Calculated properties

ScBiSb2Se3Te3 (#6) | r2SCAN0 (remark: doubtful: it includes the strain energy of another functional's geometry) | energy of mixing from Bi2Sb2Se3Te3 and Sc2Sb2Se3Te3 in the Pm structure: -0.721 meV/atom